Computed values

ordered ZnTe₀.₅S₀.₅ in R3m by strained cells' levels (r2SCAN, without spin-orbit coupling) => CBM deformation potential E_def 4.7 eV
K₂MnCr₂S₆ in C2/m by Boltzmann equation in r2SCAN (remark: without scattering by spins) => lattice thermal conductivity anisotropy ratio κ_max/κ_min at 300 K (BTE, r2SCAN) 3.73, minimum principal component of κph(300 K) from the BTE at the r²SCAN level 1.68 W/(m K), directionally averaged lattice contribution to the thermal conductivity at 300 K (DFT, r2SCAN) 4.47 W/(m K)
Ca₄Ta₂O₉ in P-3c1 by r²SCAN (remark: with a line 83% as strong at 339 cm⁻¹) => position of the strongest Raman peak between 120 and 400 cm⁻¹ 384 cm⁻¹
Nb₈Re in I4/mmm by r²SCAN => calculated Eg 0.00 eV
YHf₄N₅ in I4/m by the bands' velocities (r2SCAN, with PBEsol's spin-orbit correction) => ħω_p (r²SCAN) 7.44 eV
strontium zirconium selenide (SrZrSe₃) in Pnma by r²SCAN => ρ_calc 5.26 g cm⁻³, decomposition energy (negative if stable) 12 meV per atom, cohesive energy 4.90 eV/atom
MgTc in P4/nmm by G0W0@r2SCAN => G0W0 electron lifetime at 2 eV 7.1 fs, G₀W₀ IMFP for 2 eV electrons 2.1 nm, G₀W₀ IMFP for 5 eV electrons 1.6 nm, inelastic lifetime τ of 2 eV holes in the G0W0 approximation 6.3 fs, G0W0 hole inelastic mean free path at 2 eV 2.3 nm
O1-cobalt(IV) oxide by r2SCAN+U+rVV10 => bulk elastic modulus 78 GPa
AgCuCdSnS₄ in I-4 by HSE => calculated direct band gap 1.11 eV
MgZrN₂ in R-3m, temperature: 300 by HSE => c-axis κl at T = 300 K obtained by solving the BTE at the HSE06 level 10.97 W/(m K), relative increase in HSE06 κph at T = 300 K with all elements monoisotopic 3.47 %
BaCuBi in P63/mmc by r²SCAN => daylight transmittance at a film thickness of 200 nm 0.00 %, −Re(ε)/Im(ε) at a wavelength of 555 nm 0.00, reflectivity R(λ = 555 nm) 49 %, absolute reflectance anisotropy between polarizations at 555 nm 14 points
Ba2CrTaO6 in P63/mmc by HSE => calculated direct band gap 3.87 eV